We ran transition-state theory on optB88-vdW//r²SCAN+rVV10 (no better than guessing on published processes) on the initial uptake of bis(cyclopentadienyl)ruthenium with no inhibitor on uncovered Ru(0001) versus amorphous SiO2 with a surface density of 4.1 F per nm² (precursor at 10 Pa) (remark: r2SCAN+rVV10 missed its lab check on sticking probabilities; first steps on ideal surfaces, not a film's selectivity; one patch of a glass that a learned potential made; the limits are for a further step that takes 1 s or no time; the slab has a lower form; this approach missed its lab check on selectivity; uptake on Ru(0001) may be too high) and found that its lower bound on log10[r(Ru(0001))/r(fluorinated SiO2)] at 150 °C is 33.7, its lower bound on log10[r(Ru(0001))/r(fluorinated SiO2)] at 250 °C is 27.9, its lower bound on log10[r(Ru(0001))/r(fluorinated SiO2)] at 350 °C is 24.0, its upper estimate of the decadic logarithm of the uptake-rate ratio of Ru(0001) to fluorinated SiO2 at 150 °C is 44.7, its upper estimate of the decadic logarithm of the uptake-rate ratio of Ru(0001) to fluorinated SiO2 at 250 °C is 39.2 and its upper estimate of the decadic logarithm of the uptake-rate ratio of Ru(0001) to fluorinated SiO2 at 350 °C is 35.5.